Crystal, Space group, Case, Functional, Remark, Result
V-Mo compound V2Mo13, P-1, "(1 1 0) surface, 8.3 Å thick film", HSE12s, doubtful: it includes the strain energy of another functional's geometry, surface energy 3.7 J/m2
calcium magnesium palladium antimonide Ca2MgPd4Sb3, P-4m2, "neutral V(Pd) defect (site 1 of 3), 30-atom supercell", GAM, -, DOS within ~0.4 eV of EF 0.497 states/eV per atom
cadmium tin selenide Cd9SnSe8, R3m, well-separated dopants, r²SCAN+D3(BJ)-ATM, -, theoretical occupied-unoccupied gap 0.028 eV
lanthanum ruthenium nickel silicide La2RuNi3Si4, P-4m2, -, AM05, -, DOS within ~0.4 eV of EF 0.514 states/eV per atom